## Cu4AuLa2Si3 in C222, Ge_Si defect (5-fold site), sublattice concentration 1/9
GGA-PBEsol results
density of states within about 0.4 eV of the Fermi energy: 0.436 states/eV per atom

## Sn2Ru in I4/mcm, Sr_Ru defect, sublattice concentration 1/8
r²SCAN+SOC results
density of states within about 0.4 eV of the Fermi energy: 0.481 states/eV per atom

## Au2Sb in P6_3/mmc, Sn_Sb defect, sublattice concentration 1/8
GGA-PBEsol results
density of states within about 0.4 eV of the Fermi energy: 0.367 states/eV per atom

## Zr8Ni3Au in C222, Cu substituting for Ni (site 1 of 3), 1 in 9
GGA-PBEsol results
density of states within about 0.4 eV of the Fermi energy: 1.160 states/eV per atom

## cobalt distannide in I4/mcm, Sb_Sn defect, sublattice concentration 1/16
HSE results
density of states within about 0.4 eV of the Fermi energy: 0.338 states/eV per atom

## Ga4Mn in R-3m, Cu_Mn defect, sublattice concentration 1/6
LDA results
density of states within about 0.4 eV of the Fermi energy: 0.486 states/eV per atom
spin polarization near the Fermi level: 9.67 %
total spin magnetic moment of the cell: 2.217 μB
maximum atom-resolved spin moment: 0.929 μB

## Zn3YMg3 in P6_3/m
GGA-PBEsol results
density of states within about 0.4 eV of the Fermi energy: 0.395 states/eV per atom

## FePd3 in C2/m, Ag substituting for Pd (site 3 of 3), 1 in 24
AM05 results
density of states within about 0.4 eV of the Fermi energy: 0.868 states/eV per atom
spin polarization near the Fermi level: -43.79 %
total spin magnetic moment of the cell: 32.99 μB
maximum atom-resolved spin moment: 3.334 μB

## Sn7Ru2La3 in P2/m
optB88-vdW results
density of states within about 0.4 eV of the Fermi energy: 0.595 states/eV per atom

## CaYZn4 in Immm, neutral Ca vacancy, 24-atom cell
r²SCAN+rVV10+SOC results
density of states within about 0.4 eV of the Fermi energy: 0.599 states/eV per atom

## LaYIn6 in P-6m2
r²SCAN results
density of states within about 0.4 eV of the Fermi energy: 0.366 states/eV per atom

## Zn2Ga in I4/mmm
r²SCAN+SOC results
density of states within about 0.4 eV of the Fermi energy: 0.233 states/eV per atom

## NiCo2Fe5 in Pm, neutral V_Ni defect, 32-atom simulation cell
HSE12s results
density of states within about 0.4 eV of the Fermi energy: 0.305 states/eV per atom
spin polarization near the Fermi level: -25.94 %
total spin magnetic moment of the cell: 79.34 μB
maximum atom-resolved spin moment: 3.272 μB

## WNb6C2N5 in P1, neutral N_C defect (next to 6 Nb), 28-atom simulation cell
r²SCAN+D3(BJ) results
density of states within about 0.4 eV of the Fermi energy: 0.233 states/eV per atom

## Al2Nb4CN in P-3m1, Bi_Nb defect (next to 3 C), sublattice concentration 1/16
LDA results
density of states within about 0.4 eV of the Fermi energy: 0.430 states/eV per atom

## cubic trivanadium silicide
HISS results
density of states within about 0.4 eV of the Fermi energy: 0.842 states/eV per atom

## GaTi2C in R3m, B_C defect, sublattice concentration 1/7
GGA-PBEsol results
density of states within about 0.4 eV of the Fermi energy: 0.464 states/eV per atom

## CuAg2 in C2/m, In_Ag defect (site 3 of 3), sublattice concentration 1/24
GGA-PBEsol results
density of states within about 0.4 eV of the Fermi energy: 0.278 states/eV per atom

## AlNiIrY2 in Imm2, neutral V_Ir defect, 30-atom simulation cell
BEEF-vdW results
density of states within about 0.4 eV of the Fermi energy: 0.800 states/eV per atom

## InMgSr4Ba2 in P4mm
r²SCAN results
density of states within about 0.4 eV of the Fermi energy: 0.997 states/eV per atom

## Al5W in P6_322, Ru_Al defect (site 1 of 3), sublattice concentration 1/40
GGA-PBEsol results
density of states within about 0.4 eV of the Fermi energy: 0.300 states/eV per atom

## NbZrHfN2 in R3m, B_N defect (next to 3 Hf and 3 Zr), 7.14% B-doped
r²SCAN+SOC results
density of states within about 0.4 eV of the Fermi energy: 0.334 states/eV per atom

## Mg2TiRh4In in P4/mmm, neutral Ti vacancy, 32-atom cell
GGA-PBEsol results
density of states within about 0.4 eV of the Fermi energy: 0.415 states/eV per atom

## HgLi4Hf in C2/m
GGA-PBEsol results
density of states within about 0.4 eV of the Fermi energy: 0.587 states/eV per atom
arithmetic mean of the Voigt and Reuss shear moduli: 13.11 GPa
VRH-averaged elastic modulus E: 34.67 GPa
highest zone-center phonon frequency of the computed cell: 392.9 cm⁻¹
Poisson's ratio (Voigt–Reuss–Hill average): 0.322
longitudinal sound speed in the polycrystalline material: 2.834 km/s